Computed values

Task: estimate the r2SCANh result for NbSb31O48 (space group P1).
Answer: calculated band gap with spin-orbit coupling 1.48 eV, density 5.67 g/cm³ and energy above competing phases 50 meV/atom

Task: estimate the HSE06 hybrid DFT result for Ba3 Mo4 O16 Sn1 (space group C2).
Answer: calculated band gap with spin-orbit coupling 4.07 eV

Task: estimate the HSE06 hybrid DFT result for Na₂₁Sr₂O(CN₂)₁₁(NH₂) (space group P1).
Answer: calculated band gap with spin-orbit coupling 4.26 eV

Q: What does r2SCANh give for As32 Ge7 Si8 Ti1 Zn16 (space group P4̄)?
A: The calculated band gap with spin-orbit coupling is 1.42 eV, the density is 4.99 g/cm³ and the energy above competing phases is 14 meV/atom.

Q: What does r2SCANh give for Au1 In7 O24 Y8 (space group P1̄)?
A: The calculated band gap with spin-orbit coupling is 2.73 eV, the density is 6.71 g/cm³ and the energy above competing phases is 75 meV/atom.

Task: estimate the HSE06 hybrid DFT result for Bi1 Ca6 Ge8 O24 (space group C2).
Answer: calculated band gap with spin-orbit coupling 1.79 eV, density 4.97 g/cm³ and energy above competing phases 74 meV/atom

Q: What does r2SCANh give for Ge11 O24 Pd1 (space group C2)?
A: The calculated band gap with spin-orbit coupling is 3.25 eV, the density is 6.51 g/cm³ and the energy above competing phases is 42 meV/atom.

Task: estimate the r2SCANh result for Mg12TcAs5N18 (space group Cm).
Answer: calculated band gap with spin-orbit coupling 1.76 eV, density 3.91 g/cm³ and energy above competing phases 21 meV/atom

Q: What does HSE06 hybrid DFT give for Bi1 Nb1 O6 Rb2 (space group Amm2)?
A: The calculated band gap with spin-orbit coupling is 0.30 eV.

Q: What does HSE06 hybrid DFT give for B8 In6 Mg1 O24 Ti1 (space group R3̄)?
A: The calculated band gap with spin-orbit coupling is 4.15 eV.

Q: What does HSE06 hybrid DFT give for Al5 Ga6 In1 O18 (space group P3)?
A: The calculated band gap with spin-orbit coupling is 5.32 eV.

Q: What does HSE06 hybrid DFT give for Bi16 Ni1 O56 Pt1 Ti14 (space group C2)?
A: The calculated band gap with spin-orbit coupling is 1.75 eV.